Computed values

InGaZnO4 in the amorphous phase, O atom (bonded to 3 In and 1 Zn; 3.54 Å from the defect) at an O vacancy holding one H (charge +1; as H on metal; the missing O was bonded to 1 In, 1 Ga and 1 Zn; nearest metals Zn at 1.9 Å, Ga at 2.0 Å, In at 2.2 Å, Ga at 2.6 Å and Ga at 2.9 Å) | LAK on r²SCAN geometries (remark: such values missed their lab check; a learned potential made the glass) | ¹⁷O quadrupole coupling constant (C_Q): 2.05 MHz